Calculated properties

orthorhombic AlCu3 (Pmmn), 0.2 at.% excess Al, with the a axis shorter than b by RPBE + dilute-defect thermodynamics (remark: the same calculation in r2SCAN missed its lab check on diffusion in compounds; a lower path may exist) => Arrhenius activation energy of D_a for the Al antisite-vacancy pair at 300 °C, including defect formation and migration 1.56 eV, effective E_a of diffusion by the divacancy mechanism at 300 °C, a direction, sum of formation and migration energies 2.97 eV
Al3V (I4/mmm), 0.2 at.% excess Al, D022 structure by PBEsol + dilute-defect thermodynamics (remark: the same calculation in r2SCAN missed its lab check on diffusion in compounds; uses lower magnetic states in which it wasn't relaxed) => Q_eff ⊥ c (300 °C, Al antisite-vacancy pair, formation + migration) 3.76 eV
monoclinic AlCu (C2/m), 0.2 at.% excess Al, cell with β = 125° by RPBE + dilute-defect thermodynamics (remark: the same calculation in r2SCAN missed its lab check on diffusion in compounds; a lower path may exist) => Q_eff ∥ b (300 °C, Al antisite-vacancy pair, formation + migration) 1.11 eV, Q_eff ∥ b (300 °C, Cu antisite-vacancy pair, formation + migration) 2.90 eV